Simulation summary

AlTeI (space group C2/m, No. 12) / r2SCAN+rVV10 / field gradient Vzz (Al) -1.07 ×10²¹ V/m² / field gradient's asymmetry (Al) 0.06 / quadrupole coupling size (Al) 3.78 MHz / highest NQR line (Al) 1.13 MHz / field gradient Vzz (Te) -9.56 ×10²¹ V/m² / field gradient's asymmetry (Te) 0.91
V4Ga5Al (space group P4/m, No. 83) / r²SCAN / field gradient Vzz (V) -0.68 ×10²¹ V/m² / field gradient's asymmetry (V) 0.60 / quadrupole coupling size (V) 0.853 MHz / highest NQR line (V) 0.176 MHz / field gradient Vzz (Al) -2.01 ×10²¹ V/m² / field gradient's asymmetry (Al) 0.00
AgMn2Te4 (space group Fd-3m, No. 227) / r2SCAN+rVV10 / field gradient Vzz (Ag) 0.00 ×10²¹ V/m² / field gradient Vzz (Mn) -0.37 ×10²¹ V/m² / field gradient's asymmetry (Mn) 0.00 / quadrupole coupling size (Mn) 2.92 MHz / highest NQR line (Mn) 0.876 MHz / field gradient Vzz (Te) 2.25 ×10²¹ V/m²
Sc4GaGeC2 (space group P-6m2) / r²SCAN / field gradient Vzz (Ga) -20.7 ×10²¹ V/m² / field gradient's asymmetry (Ga) 0.00 / quadrupole coupling size (Ga) 85.7 MHz / highest NQR line (Ga) 42.8 MHz / field gradient Vzz (Ge) -28.3 ×10²¹ V/m² / field gradient's asymmetry (Ge) 0.00
CoNi3Ge4 (space group Pm, No. 6) / r²SCAN / field gradient Vzz (Co) -1.02 ×10²¹ V/m² / field gradient's asymmetry (Co) 0.73 / quadrupole coupling size (Co) 10.4 MHz / highest NQR line (Co) 2.09 MHz
Nb4Al2C (space group Fd-3m, No. 227) / r²SCAN / field gradient Vzz (Al) 1.02 ×10²¹ V/m² / field gradient's asymmetry (Al) 0.00 / quadrupole coupling size (Al) 3.62 MHz / highest NQR line (Al) 1.09 MHz / field gradient Vzz (C) -0.47 ×10²¹ V/m² / field gradient's asymmetry (C) 0.00
YPt2In (space group P6_3/mmc, No. 194) / r²SCAN / field gradient Vzz (Y) -3.95 ×10²¹ V/m² / field gradient's asymmetry (Y) 0.00 / field gradient Vzz (In) 14.9 ×10²¹ V/m² / field gradient's asymmetry (In) 0.00 / quadrupole coupling size (In) 278 MHz / highest NQR line (In) 46.4 MHz
GdYV2O8 (space group I-4m2) / r²SCAN / field gradient Vzz (Gd) 7.63 ×10²¹ V/m² / field gradient's asymmetry (Gd) 0.00 / quadrupole coupling size (Gd) 234 MHz / highest NQR line (Gd) 117 MHz / field gradient Vzz (Y) 3.21 ×10²¹ V/m² / field gradient's asymmetry (Y) 0.00
GdHPo (space group P-6m2, No. 187) / r²SCAN / field gradient Vzz (Gd) 4.81 ×10²¹ V/m² / field gradient's asymmetry (Gd) 0.00 / quadrupole coupling size (Gd) 148 MHz / highest NQR line (Gd) 73.8 MHz / field gradient Vzz (H) -0.33 ×10²¹ V/m² / field gradient's asymmetry (H) 0.00
NaCo(HCO2)3 (space group C2, No. 5) / r2SCAN+U / field gradient Vzz (Na) 0.69 ×10²¹ V/m² / field gradient's asymmetry (Na) 0.56 / quadrupole coupling size (Na) 1.73 MHz / highest NQR line (Na) 0.911 MHz / field gradient Vzz (Co) 9.50 ×10²¹ V/m² / field gradient's asymmetry (Co) 0.45
W2Fe5AlB2 (space group P4/mbm, No. 127) / r²SCAN / field gradient Vzz (B) -0.25 ×10²¹ V/m² / field gradient's asymmetry (B) 0.30 / quadrupole coupling size (B) 0.242 MHz / highest NQR line (B) 0.123 MHz
CoRh5Ga6 (space group Immm, No. 71) / r²SCAN / field gradient Vzz (Co) -0.95 ×10²¹ V/m² / field gradient's asymmetry (Co) 0.60 / quadrupole coupling size (Co) 9.66 MHz / highest NQR line (Co) 1.99 MHz